Simulation summary

Calculations on a surface Ru atom (bonded to 9 Ru, and to Cl of the adsorbate; 1.2 Å below the adsorbate-free surface's top heavy atom; one of 2 alike) beside intact adsorbed MoCl5 on Ru(0001), with a quarter layer of O in hcp hollows (2×2) (coverage 0.99 per nm²) with RPBE ΔSCF on r²SCAN+rVV10 geometries (remark: its lab check passed, but had no case like this; at best metastable, as a reacted form is lower) yield a core-level Ru 3d5/2 binding energy (from the Fermi level, calibrated to one measured line) of 279.70 eV and a core-level Ru 3d5/2 binding-energy shift (relative to the substrate's own line) of -0.29 eV.